Simulation summary

| Formula | Symmetry | System | Functional | Mean atomic volume [A^3/atom] |
|---|---|---|---|---|
| monoclinic Br6F3La2Y | #12 | - | r2SCAN+D3(BJ)-ATM | 31 |
| tetragonal LaO2 | #141 | - | optB88-vdW | 21 |
| ZrPd3Au2 | Cmmm | +2% biaxial strain in the (001) plane | HSE06 | 17 |
| tetragonal Al2AsInP2 | #119 | - | r2SCAN | 23 |